crystal; system; theory; remark; result
the reaction Ir(CH2CHCH2)3* → Ir(CH2CHCH2)2(CH2CCH2)* + H* on Ir(211) precovered with 7.7 CO per nm²; 1.82 nm² cell; harmonic transition-state theory on optB88-vdW//rev-vdW-DF2; "the same calculation in rev-vdW-DF2 missed its lab check on clean surfaces' barriers; any barrier to entering the layer is left out; may be too fast, as any rise to the separated fragments isn't counted"; log10 of the reaction probability per collision from the gas (300 °C, if the layer doesn't block it) 0.0
decomposition of CH3CH2I* into CH2CH2I* and H* over Rh(111) with MeCp preadsorbed at 1.9 × 10¹⁴ cm⁻²; surface cell area 1.57 nm²; harmonic transition-state theory on optB88-vdW//rev-vdW-DF2; "the same calculation in rev-vdW-DF2 missed its lab check on clean surfaces' barriers; any barrier to entering the layer is left out; only an estimate, as no saddle converged; may be too fast, as any rise to the separated fragments isn't counted; a reactant or product has no intact minimum; further bonds break past the saddle"; log10 of the reaction probability per collision from the gas (300 °C, if the layer doesn't block it) -1.6
dissociation of adsorbed HCOOH into adsorbed COOH and H on CH2CHCHCH2-precovered Ru(0001) (2.0 CH2CHCHCH2 per nm²); surface cell area 1.02 nm²; harmonic transition-state theory on optB88-vdW//rev-vdW-DF2; "the same calculation in rev-vdW-DF2 missed its lab check on clean surfaces' barriers; any barrier to entering the layer is left out"; log10 of the reaction probability per collision from the gas (300 °C, if the layer doesn't block it) 0.0
HCOOH* → CHOH* + O* on EtCp-precovered Mo(110) (2.3 EtCp/nm²); surface cell area 1.75 nm²; harmonic transition-state theory on r²SCAN+rVV10//rev-vdW-DF2; "the same calculation in rev-vdW-DF2 missed its lab check on clean surfaces' barriers; any barrier to entering the layer is left out"; log10 of the reaction probability per collision from the gas (300 °C, if the layer doesn't block it) 0.0
reaction CoCp(CO)2* → CoCp(CO)* + CO* on Si-terminated CoSi2(111) precovered with 16.1 Si per nm²; surface cell area 1.49 nm²; harmonic transition-state theory on RPBE//rev-vdW-DF2; may be too fast, as any rise to the separated fragments isn't counted; log10 of the reaction probability per collision from the gas (300 °C) -14.5
reaction AlH3(N(CH3)3)* → AlH3* + N(CH3)3* on Al-terminated Al3Ti(110) precovered with 10.0 Cl per nm²; surface cell area 1.4 nm²; harmonic transition-state theory on r²SCAN+rVV10//rev-vdW-DF2; "the same calculation in rev-vdW-DF2 missed its lab check on clean surfaces' barriers; the layer has a lower arrangement that the search missed; the barrier may be too high, as the path starts above the reactants' lowest state; the saddle has no imaginary mode on a rigid slab; the surface itself rearranges; the layer rearranges into a higher form than its reference, and a lower one may exist; may include a further rebuilding of the surface; may be too fast, as any rise to the separated fragments isn't counted"; log10 of the reaction probability per collision from the gas (300 °C, if the layer doesn't block it) -10.6
Mo(C6H6)2(ads) → Mo(C6H6)(ads) + C6H6(ads) on Si-terminated MoSi2(112) (tetragonal phase) precovered with 4.8×10¹⁴ CH3 per cm²; surface cell area 1.65 nm²; harmonic transition-state theory on RPBE//rev-vdW-DF2; "the barrier may be too high, as the path starts above the reactants' lowest state; the layer rearranges into a higher form than its reference, and a lower one may exist; the path may rise further; only an estimate, as no saddle converged; may be too fast, as any rise to the separated fragments isn't counted"; log10 of the reaction probability per collision from the gas (300 °C, if the layer doesn't block it) -27.7
the reaction SiH3Cl* → SiH3* + Cl* on Ru/Si-terminated CsCl-type RuSi(110) precovered with 13.4 O per nm²; 0.97 nm² cell; harmonic transition-state theory on r²SCAN+rVV10//rev-vdW-DF2; "the same calculation in rev-vdW-DF2 missed its lab check on clean surfaces' barriers; the layer has a lower arrangement that the search missed; the barrier may be too high, as the path starts above the reactants' lowest state; the surface itself rearranges; counts from the reactant's rearranged layer; the top may be too high, as its layer is in a higher form than the reactant's; may include a further rebuilding of the surface"; log10 of the reaction probability per collision from the gas (300 °C, if the layer doesn't block it) -22.2